Q: What does DFT (r2SCAN) give for hexagonal AgGeSc in P6̄2m (face: (2 0 1))?
A: The surface energy γ of the (201) face with its energetically favored termination is 1.27 J m-2.

Q: What does DFT (r2SCAN) give for olivine dimagnesium silicate (face: (2 0 1))?
A: The surface energy γ of the (201) face with its energetically favored termination is 1.45 J m-2.